LDA gives ScSbSe₂Te (R3m, #160) a bulk modulus B of 40 GPa.

PET-OMAD-S (machine-learned potential) gives TiNbGe₂Si₂ (F222, #22) a bulk modulus B of 142 GPa.

PET-MAD-S 1.6 (machine-learned potential) predicts that TaSiC₂ (R3m, #160) has a bulk modulus B of 207 GPa.

LDA predicts that LiHgP (F-43m) has a bulk modulus B of 66 GPa.

PET-MAD-S 1.6+D3(BJ) (machine-learned potential) gives HfNF (F-43m) a bulk modulus B of 233 GPa.

LDA predicts that Zn₂SeTe (R3m, #160) has a bulk modulus B of 62 GPa.

PET-OMat-S+D3(BJ) (machine-learned potential) gives InGa₂Sb₃ (C222, #21) a bulk modulus B of 46 GPa.

rev-vdW-DF2 gives SnSSe (P3̄m1, #164) a bulk modulus B of 33 GPa.

GFN1-xTB (tight binding) gives SiGe (P3̄m1, #164) a bulk modulus B of 78 GPa.

Experiment gives C (Fd-3m) a bulk modulus of 442 GPa (cubic, 298 K). optB88-vdW predicts that cubic diamond (carbon) has a bulk modulus B of 413 GPa.

PET-OMAD-S (machine-learned potential) predicts that HfMoN₂ (P3̄m1, #164) has a bulk modulus B of 284 GPa.

BLYP predicts that NaZnP (P6₃mc, #186) has a bulk modulus B of 32 GPa.